Simulation summary

Task: estimate the PBE result for a neutral Oᵢ center in tetragonal ordered Hf₀.₂₅Zr₀.₇₅O₂ in No. 121 (24-atom supercell, referenced to the pure elements) (remark: doubtful: it includes the strain energy of another functional's geometry).
Answer: E_form 2.42 eV

Q: What does PBEsol give for a neutral v_{Ni} center in CaF2-type NiSi₂ (24-atom supercell, Si-rich conditions)?
A: The E_form is 1.08 eV.